Calculated properties

[r2SCAN+rVV10] Ba4BiSbO [I4mm]: formation energy per atom = -1.77 eV atom⁻¹
[r2SCAN+U] triclinic Cu₁₁O₂(AsO₄)₆ [P1̄, No. 2]: formation energy per atom = -1.12 eV atom⁻¹
[r2SCAN] rhombohedral PbSiF₆ [R3̄, No. 148]: formation energy per atom = -3.13 eV atom⁻¹
[HSE06] rhombohedral zinc cobalt iron oxide (ZnCoFe₄O₈) [R3m, No. 160]: formation energy per atom = -1.70 eV atom⁻¹
[r2SCAN] rhombohedral NbCo₂Pd intermetallic [R3̄m, No. 166]: formation energy per atom = -0.12 eV atom⁻¹
[r2SCAN+rVV10] trigonal iridium germanide (IrGe₄) [P3₁21, No. 152]: formation energy per atom = -0.14 eV atom⁻¹
[HSE06] orthorhombic cesium lutetium cadmium telluride (CsLuCdTe₃) [Cmcm, No. 63]: formation energy per atom = -1.23 eV atom⁻¹
[r2SCAN] tetragonal barium magnesium fluoride (Ba₂MgF₆) [I4/mmm, No. 139]: formation energy per atom = -4.07 eV atom⁻¹